The (N$_\text{i}$–Sn$_\text{Hf}$) defect complex in m-hafnium dioxide (charge +2, spin 1/2, about C1 symmetry, nucleus: Hf with 7 O at 2.02 to 2.24 Å and 1 N at 2.60 Å, 2.6 Å from the atom with the most spin) was studied in HSE06, where its atomic spin population (Voronoi partitioning) equals 0.001 electrons.